DFT results

We ran rev-vdW-DF2 on HCOOH* decomposition to CHOH* + O* over Ru(0001) in the presence of coadsorbed ethylcyclopentadienyl (EtCp) at 1.9 nm⁻² (cell cross-section 1.59 nm^2) (remark: this method missed its lab check on clean surfaces' barriers; the clean surface's cell may differ in width) and found that its transition-state energy relative to that on the clean surface, both referenced to the gas phase is 0.21 eV. When the reaction NH3* → NH2* + H* on Mo(110) precovered with 12.5 CO per nm² (1.12 nm² cell) is calculated with RPBE//rev-vdW-DF2, the transition-state energy relative to that on the clean surface, both referenced to the gas phase is 1.26 eV. When breakdown of RhCl(PF3)2* into RhCl(PF3)* and PF3* on an Rh(111) surface carrying a preadsorbed Si layer of 10.2 atoms per nm² (cell cross-section 1.57 nm^2) is calculated with RPBE//rev-vdW-DF2 (remark: the surface itself rearranges; only an estimate, as no saddle converged; the clean surface's value is doubtful), the transition-state energy relative to that on the clean surface, both referenced to the gas phase is -0.40 eV.